[HSE] C₁₁H₈AuCl₂N (Cc, no. 9): theoretical band gap = 3.44 eV
[r2SCAN+U] Ce₃Na₂Br₈ (P1, no. 1): theoretical band gap = 0.39 eV
[HSE] YScH2Cl4 (P-6m2): theoretical band gap = 4.23 eV
[HSE] Cr₂TlBr₆ (P3̄1m, no. 162): theoretical band gap = 0.20 eV
[r²SCAN] Sc4RuPd2In (R-3m): theoretical band gap = 0.00 eV
[r²SCAN] Pt₄TiSc₃ (I4/mmm, no. 139): theoretical band gap = 0.00 eV
[HSE] AlInHgTe₄ (I4̄, no. 82): theoretical band gap = 1.79 eV
[r2SCAN+rVV10] NbTiTe₄ (C2/m, no. 12): theoretical band gap = 0.00 eV